Simulation summary

La2Zn5Ga3 in P-4m2 / PET-OMat-S (machine-learned potential) / lowest zone-centre optic mode frequency (negative when imaginary): 49.85 cm⁻¹
Mo$_3$NbTi$_2$ in R$\bar{3}$m, rhombohedral / PET-MAD-S 1.6 (machine-learned potential) / lowest zone-centre optic mode frequency (negative when imaginary): 164.6 cm⁻¹
PdTiSi in P$\bar{6}$2m, hexagonal / HSE06 / lowest zone-centre optic mode frequency (negative when imaginary): 99.61 cm⁻¹
In$_2$CS in I$\bar{4}$2d, tetragonal / PBEsol+D3 / lowest zone-centre optic mode frequency (negative when imaginary): 66.76 cm⁻¹
Ta$_3$NaLi$_2$O$_9$ in P$\bar{3}$m1, trigonal / MACE-MPA-0 (machine-learned potential) / lowest zone-centre optic mode frequency (negative when imaginary): -99.55 cm⁻¹
Ba6NiCu in P-31c / HSE06 / lowest zone-centre optic mode frequency (negative when imaginary): 24.91 cm⁻¹
urea phase IV (CH$_4$N$_2$O) / PET-MAD-S 1.6+D3(BJ) (machine-learned potential) / lowest zone-centre optic mode frequency (negative when imaginary): 95.09 cm⁻¹
Hg5Al2 in C2/c / PET-OMAD-S (machine-learned potential) / lowest zone-centre optic mode frequency (negative when imaginary): 18.10 cm⁻¹
Cu2NiSn in P4/mmm, -4.5% uniaxial strain along [110] / r²SCAN / lowest zone-centre optic mode frequency (negative when imaginary): 117.1 cm⁻¹
ordered Cd$_{0.5}$Zn$_{2.5}$Ga$_2$ in R$\bar{3}$m, rhombohedral / SevenNet-l3i5 (machine-learned potential) / lowest zone-centre optic mode frequency (negative when imaginary): 11.81 cm⁻¹
PbGeSi4N8 in I-4 / GFN1-xTB (tight binding) / lowest zone-centre optic mode frequency (negative when imaginary): 112.5 cm⁻¹
C$_3$H$_6$CrN$_2$O$_6$ in P2$_1$/m, monoclinic / rVV10 / lowest zone-centre optic mode frequency (negative when imaginary): -31.36 cm⁻¹
MnKBr$_6$ in R$\bar{3}$, rhombohedral / PET-OMat-S (machine-learned potential) / lowest zone-centre optic mode frequency (negative when imaginary): 16.93 cm⁻¹
Sc2AgCu2 in I4/mmm / PBEsol / lowest zone-centre optic mode frequency (negative when imaginary): 104.5 cm⁻¹
MnCa$_2$I$_6$ in P$\bar{3}$1m, trigonal / rev-vdW-DF2 / lowest zone-centre optic mode frequency (negative when imaginary): 33.47 cm⁻¹
BiSc$_2$Y$_2$S$_3$ in Cmmm, orthorhombic / PET-MAD-S 1.6 (machine-learned potential) / lowest zone-centre optic mode frequency (negative when imaginary): 65.26 cm⁻¹
Be2Ge2P3As in C2 / PBEsol / lowest zone-centre optic mode frequency (negative when imaginary): 119.7 cm⁻¹
MnNi14Sn in P4/mmm / MACE-MPA-0 (machine-learned potential) / lowest zone-centre optic mode frequency (negative when imaginary): 83.67 cm⁻¹
NiPtFeTi in P4mm, tetragonal / MACE-MPA-0 (machine-learned potential) / lowest zone-centre optic mode frequency (negative when imaginary): 125.2 cm⁻¹
Mn$_3$SiTe$_4$ in I$\bar{4}$2m, tetragonal / PET-OMat-S (machine-learned potential) (remark: not the ground state) / lowest zone-centre optic mode frequency (negative when imaginary): 58.57 cm⁻¹
C$_{18}$H$_{12}$ClN$_3$O$_3$ in P$\bar{1}$, triclinic, at 8 GPa / HSE06+D3(BJ) / lowest zone-centre optic mode frequency (negative when imaginary): 37.96 cm⁻¹
CdCaPH in P6$_3$mc, hexagonal / SevenNet-l3i5 (machine-learned potential) / lowest zone-centre optic mode frequency (negative when imaginary): 60.34 cm⁻¹
In3Al4As4Sb3 in R3m / SevenNet-0 (machine-learned potential) / lowest zone-centre optic mode frequency (negative when imaginary): 21.69 cm⁻¹
vanadium hemicarbide in P$\bar{3}$m1, trigonal, on the lattice of Ta2C / AM05 / lowest zone-centre optic mode frequency (negative when imaginary): 166.9 cm⁻¹
NiLuSi in I4$_1$md, tetragonal / r²SCAN / lowest zone-centre optic mode frequency (negative when imaginary): 80.88 cm⁻¹
CdKRbO$_2$ in I4mm, tetragonal / PBEsol / lowest zone-centre optic mode frequency (negative when imaginary): 64.46 cm⁻¹ / orientationally averaged electronic relative permittivity ε$_r$,∞: 3.272 / lowest photon energy hν with α ≥ 10 μm⁻¹: 2.936 eV / spectral reflectance at 589 nm: 13.62 % / n(589 nm): 2.170 / extinction coefficient at 589 nm: 0.011
Al$_2$TiLaO$_6$ in P4/mmm, tetragonal / SevenNet-0 (machine-learned potential) / lowest zone-centre optic mode frequency (negative when imaginary): -332.6 cm⁻¹
RuZr$_6$Se in P$\bar{1}$, triclinic / PBEsol / lowest zone-centre optic mode frequency (negative when imaginary): 38.16 cm⁻¹
HfPd2In in P4/mmm / r²SCAN / lowest zone-centre optic mode frequency (negative when imaginary): 84.51 cm⁻¹
Nb$_7$Si in I4/mmm, tetragonal / MACE-MPA-0 (machine-learned potential) / lowest zone-centre optic mode frequency (negative when imaginary): 80.44 cm⁻¹
AgPt$_4$Y in F$\bar{4}$3m, cubic / PET-OMat-S (machine-learned potential) / lowest zone-centre optic mode frequency (negative when imaginary): 45.78 cm⁻¹
YLuBi2 in P4/mmm, on the lattice of YUBi2 / LDA / lowest zone-centre optic mode frequency (negative when imaginary): 45.53 cm⁻¹